Simulation summary

CaLa<sub>3</sub>Mg<sub>5</sub> [#164] / DFT (r2SCAN) / V/N: 30 A^3/atom
PbMgCd<sub>4</sub>O<sub>2</sub>(OH)<sub>6</sub>F<sub>4</sub> [#6] / r2SCAN+rVV10 / compression modulus: 99 GPa
Ag<sub>2</sub>ZnRuO<sub>4</sub> [#11] / DFT (r2SCAN) / maximum local moment m<sub>max</sub>: 1.50 Bohr magnetons / saturation magnetisation μ_0M_s: 0.00 T
Fe<sub>6</sub>InRh<sub>5</sub>O<sub>18</sub> [#143] / r2SCAN+U (remark: the magnetic order is undecided) / maximum local moment m<sub>max</sub>: 3.92 Bohr magnetons / saturation magnetisation μ_0M_s: 0.37 T / E(lowest non-FM order) − E(FM): -106 meV per magnetic atom
Cs9(CN)2Cl7 [P31m] / DFT (r2SCAN) / density: 3.78 g/cm3 / energy above the lowest-energy combination of other phases: 36 meV per atom / cohesive energy E<sub>c</sub>: 3.68 eV atom⁻¹
Br<sub>2</sub>O<sub>5</sub> [#14] / r2SCAN+rVV10 / magnetic moment: 0.0 μ_B/atom
Y<sub>2</sub>FeS<sub>4</sub> [#2] / r2SCAN+rVV10 / V/N: 21 A^3/atom
BaBe<sub>12</sub>Zn [#226] / DFT (r2SCAN) / magnetic moment: 0.0 μ_B/atom
Cu<sub>2</sub>Ga<sub>2</sub>O<sub>5</sub> [#2] / DFT (r2SCAN) / density: 6.14 g/cm3 / energy above the lowest-energy combination of other phases: 47 meV per atom / cohesive energy E<sub>c</sub>: 4.53 eV atom⁻¹
TaFe<sub>5</sub>C [#123] / DFT (r2SCAN) / density: 9.35 g/cm3 / energy above the lowest-energy combination of other phases: 87 meV per atom / cohesive energy E<sub>c</sub>: 5.67 eV atom⁻¹ / electronic density of states at the Fermi level N(E<sub>F</sub>): 0.56 per eV per atom
MnFeF<sub>5</sub> [#15] / r2SCAN+U / formation energy from the elements: -2.7 eV atom⁻¹
NiSc<sub>2</sub>Se<sub>5</sub> [#164] / r2SCAN+rVV10 / calculated energy band gap: 0.1 eV
Y<sub>2</sub>BiSe [#194] / DFT (r2SCAN) / density: 6.95 g/cm3 / energy above the lowest-energy combination of other phases: 34 meV per atom / cohesive energy E<sub>c</sub>: 4.80 eV atom⁻¹ / electronic density of states at the Fermi level N(E<sub>F</sub>): 0.55 per eV per atom
Sr<sub>2</sub>HfS<sub>4</sub> (103) surface [#122] / r2SCAN+rVV10 (remark: perhaps lowered by a distortion) / surface formation energy: 0.5 J m⁻²
CrAu7Bi [R3m] / DFT (r2SCAN) (remark: the magnetic order is undecided) / magnetic moment: 0.5 μ_B/atom
Ti<sub>2</sub>NiB<sub>3</sub> [#63] / DFT (r2SCAN) / density: 5.47 g/cm3 / energy above the lowest-energy combination of other phases: 25 meV per atom / cohesive energy E<sub>c</sub>: 6.35 eV atom⁻¹ / electronic density of states at the Fermi level N(E<sub>F</sub>): 0.28 per eV per atom
Na<sub>2</sub>Hg<sub>3</sub>Ge<sub>2</sub> [#166] / DFT (r2SCAN) / density: 5.77 g/cm3 / energy above the lowest-energy combination of other phases: 216 meV per atom / cohesive energy E<sub>c</sub>: 1.60 eV atom⁻¹
YCo5 [P6/mmm] / r2SCAN with spin-orbit coupling in second variation / orbital moment m<sub>L</sub> of the most magnetic atom calculated with r²SCAN: 0.104 Bohr magnetons
ScSbS3 [P21/m] / r2SCAN+rVV10 / calculated energy band gap: 1.3 eV
Al<sub>2</sub>SiTe [#122] / r2SCAN+rVV10 / shear modulus μ: 33 GPa / E-modulus: 83 GPa
CaCd7Al4As4S8 [R3m] / r2SCAN+rVV10 / energy above the lowest-energy combination of other phases: 40 meV per atom
Cu<sub>3</sub>VS<sub>3</sub> [#148] / r2SCAN+rVV10 / maximum local moment m<sub>max</sub>: 2.04 Bohr magnetons / saturation magnetisation μ_0M_s: 0.22 T / magnitude of the spin polarization at the Fermi level: 99 % / E(lowest non-FM order) − E(FM): 34 meV per magnetic atom
FeGe2 [I4/mcm] / DFT (r2SCAN) / V/N: 14 A^3/atom
Nb<sub>2</sub>V<sub>10</sub>Au<sub>3</sub>Hg [#47] / DFT (r2SCAN) / V/N: 16 A^3/atom
Ti<sub>15</sub>CrAl<sub>16</sub> [#123] / DFT (r2SCAN) / V/N: 16 A^3/atom
Ti<sub>2</sub>MoFe<sub>6</sub> [#166] / DFT (r2SCAN) / maximum local moment m<sub>max</sub>: 2.62 Bohr magnetons / saturation magnetisation μ_0M_s: 1.26 T / magnitude of the spin polarization at the Fermi level: 20 %
ordered BaTe<sub>0.2</sub>S<sub>0.8</sub> [#87] / derived from the RPA on formation and cohesion (on r2SCAN's orbitals) / −ΔH<sub>f</sub> per unit mass (RPA): 2.385 kJ/g
V<sub>3</sub>Sn [#63] / DFT (r2SCAN) (remark: the magnetic order is undecided) / maximum local moment m<sub>max</sub>: 0.95 Bohr magnetons / saturation magnetisation μ_0M_s: 0.00 T / magnitude of the spin polarization at the Fermi level: 0.00 %
SnGeSi2 [Cmcm] / DFT (r2SCAN) / V/N: 23 A^3/atom
UNb3 [R-3m] / DFT (r2SCAN) / density: 11.43 g/cm3 / energy above the lowest-energy combination of other phases: 111 meV per atom / cohesive energy E<sub>c</sub>: 6.08 eV atom⁻¹ / electronic density of states at the Fermi level N(E<sub>F</sub>): 1.49 per eV per atom
SiP<sub>2</sub>O<sub>7</sub> [#2] / DFT (r2SCAN) / formation energy from the elements: -2.5 eV atom⁻¹
NdInVN3 [P21/c] / DFT (r2SCAN) / V/N: 15 A^3/atom